{"formula": "Ba5AgZn4", "sg": "P4/mmm, No. 123", "case": "(110) surface plane, 8.5 Å film", "xc": "HISS", "remark": "doubtful: it includes the strain energy of another functional's geometry", "surface energy σ [J/m^2]": 0.4}
{"formula": "IrAl2O6", "sg": "P42/mnm, No. 136", "case": "neutral aluminum antisite on the iridium site, 36-atom cell", "xc": "BLYP", "density of electronic states g(E) within roughly 0.4 eV on either side of the Fermi level [states/eV per atom]": 0.411}
{"formula": "HgZn2S2Se", "sg": "P3m1, No. 156", "case": "(11-20) surface plane, 6.0 Å film", "xc": "PET-MAD-S 1.6+D3(BJ) (machine-learned potential)", "surface energy σ [J/m^2]": 0.5}
{"formula": "PdAgZnIn", "sg": "F-43m, No. 216", "xc": "r2SCAN", "density of electronic states g(E) within roughly 0.4 eV on either side of the Fermi level [states/eV per atom]": 0.282}
{"formula": "δ′-NbN", "sg": "P63/mmc", "case": "Ge substituting for Nb, 1 in 18", "xc": "r2SCAN", "cell length a [angstrom]": 2.976, "c lattice constant [angstrom]": 5.595, "mean dopant–neighbour distance over the 6 closest atoms [angstrom]": 2.348, "ΔV/V (per-atom volumes) [%]": 0.685}
{"formula": "Mg3Y3RhPd2", "sg": "P31m, No. 157", "case": "neutral magnesium interstitial, 27-atom cell", "xc": "PBEsol", "density of electronic states g(E) within roughly 0.4 eV on either side of the Fermi level [states/eV per atom]": 0.685}
{"formula": "TaW6", "case": "thin (10-10)-oriented layer, about 10 Å thick ({541} on the underlying cubic axes)", "xc": "PBEsol", "workfunction [eV]": 4.6}
{"formula": "Y2Hf2N3", "sg": "C2/m", "case": "neutral Y vacancy, 35-atom cell", "xc": "PBEsol", "density of electronic states g(E) within roughly 0.4 eV on either side of the Fermi level [states/eV per atom]": 0.387}